Simulation summary

HfCrRuAl in F-43m, #216 by DFT (PBEsol) (remark: doubtful: the k-mesh, or the interpolation on it, may be too coarse) => magnetic moment per atom 0.7 μ_B/atom
cubic lanthanum ferrite in Pm-3m, #221 by TM => magnetic moment per atom 0.5 μ_B/atom [lab value: LaFeO3 (orthorhombic perovskite, Pnma): saturation moment per atom 0.0088 μB (single crystal, in a saturating field, weak ferromagnetic moment of canted antiferromagnet, bulk)]